Calculated properties

When Al2 Ca1 Ge2 (space group P4/nmm) is calculated with PBEsol, the mean density of states in a window of roughly ±0.2 eV centred on E_F is 0.339 states/eV per atom. We ran PBEsol+DMFT on Pd1 Pt1 Sb2 (space group P-3m1) and found that its largest long-lived d-shell local moment in the paramagnetic state is 0.018 μ_B, its largest equal-time local magnetic moment of any d shell is 0.713 μ_B and its QP mass enhancement is 1.010. When ordered Mg0.5Zn0.5Te (space group P-4m2) (ε_biax = -2.25% in the (001) plane, all other strains zero) is calculated with LDA, the strain energy per atom is 9.733 meV atom⁻¹ and the average in-plane stress (tensile positive) is -2.427 GPa. We ran r2SCAN on ordered Rb0.5Li0.5Cl (space group P4/nmm) and found that its wavenumber of the lowest-lying optical phonon at the Brillouin zone centre (negative if imaginary) is 40.47 cm-1. We ran r2SCAN on rhombohedral elemental antimony (space group R-3m) (biaxially strained by -1% in the (11-20) plane) (remark: doubtful: the k-mesh, or the interpolation on it, may be too coarse) and found that its mean density of states in a window of roughly ±0.2 eV centred on E_F is 0.054 states/eV per atom. We ran PET-OMat-S (machine-learned potential) on N4 V3 W1 (space group Cmm2) and found that its formation energy is -1.1 eV per atom. When Zn2AlNO2 (space group Cmc21) is calculated with PBEsol+D3(BJ), the atomic volume is 11 Å³ per atom. We ran PET-OMat-S (machine-learned potential) on B1 Ga1 N1 Sb1 (space group P3m1) and found that its atomic volume is 16 Å³ per atom. When Al1 S3 Si1 (space group C2/m) is calculated with HSE06+D3(BJ), the bulk modulus K is 32 GPa. When AlCu (space group P6/mmm) (+2.4% uniaxial strain along [1-100], other dimensions held) is calculated with HSE06, the mean density of states in a window of roughly ±0.2 eV centred on E_F is 0.259 states/eV per atom and the uniaxial stress (tension positive) is 3.697 GPa. We ran r2SCAN on As1 Ga1 In2 Sb2 (space group P3m1) (biaxially strained by +0.75% in the (0001) plane) and found that its wavenumber of the lowest-lying optical phonon at the Brillouin zone centre (negative if imaginary) is 25.76 cm-1. When Al1 Si1 Te3 (space group P-31m) is calculated with rVV10 (remark: without LO-TO splitting), the highest Γ-point phonon frequency is 476 cm-1.